Calculated properties

[ωB97M-V//r2SCAN+rVV10 with a CCSD(T) cluster correction] SiOCH modeled as methylated amorphous SiO2 with 2.8 Si-CH3 and 1.4 OH groups per nm², following O-H* + MoO2Br2 → O-MoO2Br* + HBr, reaction MoO2Br* + H2 → MoHO2* + HBr, 1.45 nm² supercell (remark: not checked against measurements; one patch of a glass that a learned potential made; the slab may have a lower form): transition-state energy (relative to the separated reactants) = 1.53 eV, reaction energy (from the separated reactants to the adsorbed products) = 1.06 eV